Calculated properties

Task: estimate the DFT (PBE) result for the (100) surface of BaCdPF (P4/nmm) (13.1 Å film).
Answer: valence band maximum below the vacuum level 3.7 eV